First-principles data

Formula, Symmetry, System, Theory, Result
Nb1 Se2 Te2 W1, "P3m1, No. 156", -, PBEsol+DMFT, maximum long-time d-shell magnetic moment in the paramagnetic phase 0.268 μ_B; max. instantaneous d moment 1.737 μ_B; quasiparticle mass renormalization 1.155
NiSe2, P-3m1, -2.4% biaxial strain in the (0001) plane, PBEsol+DMFT, maximum long-time d-shell magnetic moment in the paramagnetic phase 0.084 μ_B; max. instantaneous d moment 1.087 μ_B; quasiparticle mass renormalization 1.125
Fe₂Co₃ intermetallic, "I4/mmm, No. 139", -, PBEsol+DMFT, maximum long-time d-shell magnetic moment in the paramagnetic phase 2.236 μ_B; max. instantaneous d moment 2.574 μ_B
Ti₆Ga₂O (titanium gallium oxide), "Fm-3m, No. 225", -, PBEsol+DMFT, maximum long-time d-shell magnetic moment in the paramagnetic phase 0.129 μ_B; max. instantaneous d moment 1.642 μ_B
Co2AlSi2, P-3m1, +1.5% biaxial strain in the (10-10) plane, PBEsol+DMFT, maximum long-time d-shell magnetic moment in the paramagnetic phase 0.043 μ_B; max. instantaneous d moment 1.294 μ_B; quasiparticle mass renormalization 1.193
NiCuIn intermetallic, "F-43m, No. 216", -, PBEsol+DMFT, maximum long-time d-shell magnetic moment in the paramagnetic phase 0.055 μ_B; max. instantaneous d moment 0.939 μ_B; quasiparticle mass renormalization 1.186
Mn₂Ni₃Cu intermetallic, "P4/mmm, No. 123", with the lattice vectors of Mn₂Pd₃Cu, PBEsol+DMFT, maximum long-time d-shell magnetic moment in the paramagnetic phase 3.754 μ_B; max. instantaneous d moment 3.869 μ_B
TiPt5P, P4/mmm, -, PBEsol+DMFT, maximum long-time d-shell magnetic moment in the paramagnetic phase 0.222 μ_B; max. instantaneous d moment 1.562 μ_B; quasiparticle mass renormalization 1.110